Calculated properties

Sn2Si4C5Ge (Cm, No. 8), Sb_{Si} center (site 1 of 4), on 1 of 12 sublattice sites
functional: PBEsol+D3(BJ)
remark: doubtful: it includes the strain energy of another functional's geometry
ΔE_sub: 3.24 eV

ZrSiC2 (R3m, No. 160), (11-20)-oriented surface, 6.6 Å thin film
functional: DFT (PBEsol)
EA: 2.64 eV

GeSi4 (R-3m, No. 166)
functional: DFT (PBE)
computed widest DOS gap near the Fermi level E_F: 0.520 eV
computed occupied-unoccupied gap: 0.520 eV
experiment: Si0.8Ge0.2 (alloy, amorphous): optical gap = 1.62 eV (film, hydrogenated (a-Si1-xGex:H), glow discharge)

3R-tantalum(IV) sulfide
functional: PBE+D3(BJ)
formation energy from the elements: -1.19 eV atom⁻¹
experiment: TaS2 (phase not stated): formation enthalpy = -354 kJ/mol (298.15 K)